Calculated properties

Calculations on orthorhombic C5Si4Sn [Imm2] with MACE-MPA-0 (machine-learned potential) yield a bulk modulus K of 195 GPa.
With WC, we obtain for tetragonal HfO8TiZr2 [P-42m] a calculated E_g^dir of 3.348 eV.
With r²SCAN+rVV10, we obtain for hexagonal MoNb2S8W [P-6m2] (remark: doubtful) an average DOS within approximately ±0.4 eV of the Fermi level of 0.345 states/eV per atom.
Calculations on trigonal AlN3ScY [P3m1] with r2SCAN meta-GGA yield an effective mass of electrons of 0.31 m0.